r²SCAN+rVV10 predicts that EtOH adsorbed on Ge(100)-(2×1), with one SH and one H on each dimer, and every SH on the same side of the row (undissociated, 0.78 molecules/nm²) has a closest H···O hydrogen-bonding contact, surface S-H as donor of 1.91 Å, a largest change in O-H bond length on adsorption of 0.013 Å and a largest change in C-O bond length on adsorption of 0.010 Å. r²SCAN+rVV10 gives NH2 on GaN(10-10) with OH on all top Ga sites and H on all top N sites, one per site (undissociated, 1.01 molecules/nm²) a minimum H-bond length, adsorbate N-H···O (H···acceptor distance) of 2.09 Å and a largest change in N-H bond length on adsorption of 0.005 Å.